{"formula": "Ti2VCN2", "sg": "P-3m1", "case": "point defect Bi_V, 1 in 4", "xc": "PBE", "electronic density of states near the Fermi level (within about 0.4 eV) [states/eV per atom]": 0.454, "spin polarization ratio near the Fermi energy [%]": 26.91, "M_tot per cell [Bohr magnetons]": 3.923, "largest local magnetic moment (spin contribution) [Bohr magnetons]": 1.238}